DFT results

orthorhombic LiVO2(TeO3) (P2_12_12_1), at 300 K by r2SCAN meta-GGA → lattice thermal conductivity 1.4 W/mK, isotopically pure lattice thermal conductivity 1.4 W/mK, phonon thermal conductivity for a grain size of 100 nm 1.3 W/mK, lattice heat diffusivity 0.59 mm²/s, volumetric specific heat at constant volume 2.41 MJ/(m³ K), heat-capacity-weighted mean anharmonic linewidth relative to frequency (%) 4.8
rhombohedral CaZr(BO3)2 (R-3), at 300 K by r2SCAN meta-GGA → lattice thermal conductivity 7.0 W/mK, isotopically pure lattice thermal conductivity 7.1 W/mK, phonon thermal conductivity for a grain size of 100 nm 5.0 W/mK, lattice heat diffusivity 3.0 mm²/s, volumetric specific heat at constant volume 2.35 MJ/(m³ K), heat-capacity-weighted mean anharmonic linewidth relative to frequency (%) 1.7
Lu6UO12 (R-3), at 300 K by r2SCAN meta-GGA → lattice thermal conductivity 5.3 W/mK, isotopically pure lattice thermal conductivity 5.3 W/mK, phonon thermal conductivity for a grain size of 100 nm 3.1 W/mK, lattice heat diffusivity 2.1 mm²/s, volumetric specific heat at constant volume 2.50 MJ/(m³ K), heat-capacity-weighted mean anharmonic linewidth relative to frequency (%) 2.1
4H-ZnS (P63mc), at 600 K by r2SCAN meta-GGA → lattice thermal conductivity 13 W/mK, isotopically pure lattice thermal conductivity 13 W/mK, phonon thermal conductivity for a grain size of 100 nm 5.8 W/mK, lattice heat diffusivity 6.2 mm²/s, volumetric specific heat at constant volume 2.06 MJ/(m³ K), heat-capacity-weighted mean anharmonic linewidth relative to frequency (%) 4.1
monoclinic NdY3S6 (P2_1/m), at 600 K by r2SCAN meta-GGA → κ_lat (a axis) 1.3 W/mK, lattice thermal conductivity κl in the b direction 2.3 W/mK, κph ∥ c 1.7 W/mK
monoclinic MnFeOTe (P2_1/m), at 300 K by r2SCAN meta-GGA (remark: metallic, and in good metals electrons carry most of the heat; the lattice part leaves out scattering by electrons, so may be too high) → lattice thermal conductivity 2.9 W/mK, isotopically pure lattice thermal conductivity 2.9 W/mK, phonon thermal conductivity for a grain size of 100 nm 2.1 W/mK, lattice heat diffusivity 1.5 mm²/s, volumetric specific heat at constant volume 1.94 MJ/(m³ K), heat-capacity-weighted mean anharmonic linewidth relative to frequency (%) 2.9
aluminogermanate sodalite Na4Al3Ge3O12I, at 600 K by r2SCAN meta-GGA → lattice thermal conductivity 1.5 W/mK, isotopically pure lattice thermal conductivity 1.5 W/mK, phonon thermal conductivity for a grain size of 100 nm 1.3 W/mK, lattice heat diffusivity 0.68 mm²/s, volumetric specific heat at constant volume 2.23 MJ/(m³ K), heat-capacity-weighted mean anharmonic linewidth relative to frequency (%) 5.9
monoclinic SnP2O7 (P2_1/c), at 300 K by r2SCAN meta-GGA → lattice thermal conductivity 2.4 W/mK, isotopically pure lattice thermal conductivity 2.4 W/mK, phonon thermal conductivity for a grain size of 100 nm 2.0 W/mK, lattice heat diffusivity 1.2 mm²/s, volumetric specific heat at constant volume 1.91 MJ/(m³ K), heat-capacity-weighted mean anharmonic linewidth relative to frequency (%) 2.6
orthorhombic Ba2MnS3 (Pnma), at 600 K by r²SCAN+rVV10 → lattice thermal conductivity 1.3 W/mK, isotopically pure lattice thermal conductivity 1.3 W/mK, phonon thermal conductivity for a grain size of 100 nm 1.0 W/mK, lattice heat diffusivity 0.83 mm²/s, volumetric specific heat at constant volume 1.52 MJ/(m³ K), heat-capacity-weighted mean anharmonic linewidth relative to frequency (%) 3.6
BiFeSe (Pbca), at 300 K by r2SCAN meta-GGA (remark: metallic, and in good metals electrons carry most of the heat; the lattice part leaves out scattering by electrons, so may be too high) → κ_lat (a axis) 2.3 W/mK, lattice thermal conductivity κl in the b direction 2.3 W/mK, κph ∥ c 2.1 W/mK
monoclinic SrGa4O7 (C2/c), at 300 K by r2SCAN meta-GGA → lattice thermal conductivity 4.9 W/mK, isotopically pure lattice thermal conductivity 4.9 W/mK, phonon thermal conductivity for a grain size of 100 nm 3.4 W/mK, lattice heat diffusivity 2.2 mm²/s, volumetric specific heat at constant volume 2.20 MJ/(m³ K), heat-capacity-weighted mean anharmonic linewidth relative to frequency (%) 1.7
rhombohedral Mg2FeNbO6 (R3), at 300 K by r²SCAN+U → κ_lat (a axis) 7.7 W/mK, lattice thermal conductivity κl in the b direction 7.7 W/mK, κph ∥ c 7.8 W/mK